Calculated properties

formula & symmetry & system & functional & remark & surface energy [J/m2] \\
\hline
monoclinic LiYO2 & P21/c & (121) surface & DFT (r2SCAN) & - & 1.0 \\
BiIn3S6 & P21/m & (201) surface & r²SCAN+rVV10 & perhaps lowered by a distortion & 0.5 \\
Mg16Sn8Ge8SbP31 & P1 & (20-3) surface & DFT (r2SCAN) & - & 0.8 \\
Cu2 La3 & I4/mmm, No. 139 & (110) surface plane & DFT (r2SCAN) & - & 0.9 \\
As1 Ce1 O1 & I4/mmm, No. 139 & (100) surface plane & DFT (r2SCAN) & perhaps lowered by a distortion & 0.7 \\
Gd1 I6 K1 Rb2 & C2, No. 5 & (001) surface plane & r²SCAN+rVV10 & - & 0.1 \\
Au1 Se2 Sn3 & I4/mmm, No. 139 & (110) surface plane & r²SCAN+rVV10 & - & 0.4 \\
Gd2 Sn1 & P6$_3$/mmc, No. 194 & (11-20) surface plane & DFT (r2SCAN) & - & 0.9 \\
Bi2 Ca3 O1 & Pbam, No. 55 & (111) surface plane & DFT (r2SCAN) & - & 0.6 \\
Be1 S5 Zn4 & I-4m2, No. 119 & (100) surface plane & r²SCAN+rVV10 & - & 0.7 \\
Al1 Na1 P3 Sr2 & C2/m, No. 12 & (20-1) surface plane & r²SCAN+rVV10 & - & 0.8 \\
olivine lithium manganese arsenate & - & (201) surface plane & r²SCAN+U & may be polar & 0.8 \\
Al12 O24 Ra1 Se2 Sr7 & R3m, No. 160 & (21-31) surface plane & DFT (r2SCAN) & - & 1.3 \\
Al1 C4 Ti6 & Pmma, No. 51 & (100) surface plane & DFT (r2SCAN) & - & 2.1 \\
O5 Pb3 Ti1 & Pmmn, No. 59 & (001) surface plane & DFT (r2SCAN) & - & 0.2 \\
Ni1 Rh1 Sb6 & C2/m, No. 12 & (100) surface plane, no spin & DFT-PBEsol & - & 0.7 \\
L12 NbZn3 & Pm-3m & (310) surface & DFT-PBEsol & - & 2.3 \\
Li5 N4 Re1 & Pmmn, No. 59 & (010) surface plane & DFT (r2SCAN) & - & 1.0 \\
Ba8La15LuO32 & R-3m & (10-11) surface & DFT (r2SCAN) & may be polar & 1.0 \\
Mo1 O6 Sc2 & P4$_2$/mnm, No. 136 & (100) surface plane & r²SCAN+rVV10 & - & 1.2 \\
orthorhombic Gd$_2$TiO$_5$ & - & (110) surface plane & DFT (r2SCAN) & - & 1.0 \\
FeGa & P6/mmm & (10-11) surface & DFT (r2SCAN) & - & 1.9 \\
Ag2 In2 Se6 Si1 & Cc, No. 9 & (20-1) surface plane & r²SCAN+rVV10 & perhaps lowered by a distortion & 0.5 \\
lautite (CuAsS) & - & (301) surface plane & DFT-PBEsol & - & 0.5 \\
Ca1 Nb8 O48 Pb16 Ti4 Zn3 & Cm, No. 8 & (001) surface plane & DFT (r2SCAN) & - & 0.8 \\
Ga9 Gd3 Ni2 & Immm, No. 71 & (001) surface plane & DFT (r2SCAN) & - & 1.3 \\
Pd5 Y2 Zn5 & Pmmm, No. 47 & (013) surface plane & DFT (r2SCAN) & - & 1.3 \\
Ga7 Gd24 O48 Sb1 & Cm, No. 8 & (021) surface plane & DFT (r2SCAN) & - & 1.0 \\
C15 HfNi$_2$ & - & (210) surface plane, no spin & DFT (r2SCAN) & - & 2.4 \\
Ca2PI & R-3m & (10-14) surface & r²SCAN+rVV10 & - & 0.6 \\
Ca1 Cu4 Sn2 & I4/mcm, No. 140 & (100) surface plane & DFT (r2SCAN) & - & 0.9 \\
Ge1 Nb1 Pd1 & Pnma, No. 62 & (210) surface plane & r²SCAN+rVV10 & - & 1.9 \\